Formula  Symmetry  System  Functional  Remark  Result
4H-SiC  P63mc  interstitial Pt, 4H polytype, neutral, 1e20 defects/cm³, averaged over directions  HSE06 (partly with r2SCAN force constants) + T-matrix and Boltzmann transport  the same calculation in r2SCAN missed its lab check; from a small supercell, whose images affect the defect strongly  lattice thermal conductivity at 300 K with defect scattering from force-constant changes only (defect mass neglected) 164 W m⁻¹ K⁻¹
β-Ga2O3  -  substitutional sodium on the gallium site, Ga(oct) site, charge state 0, directional average  r2SCAN + T-matrix and Boltzmann transport  this method missed its lab check; rough, as an atom is too loosely held to be harmonic  κL at 300 K with 1 × 10¹⁷ defects/cm³ 18.7 W m⁻¹ K⁻¹; phonon thermal conductivity at 300 K and a defect density of 1 × 10¹⁸ cm⁻³ 18.4 W m⁻¹ K⁻¹; κ_lat(300 K) at a defect concentration of 1×10¹⁹ cm⁻³ 16.5 W m⁻¹ K⁻¹; phononic thermal conductivity at 300 K with 1 × 10²⁰ defects per cubic centimeter 10.6 W m⁻¹ K⁻¹; κph (T = 300 K, n_def = 1 × 10²¹ cm⁻³) 3.75 W m⁻¹ K⁻¹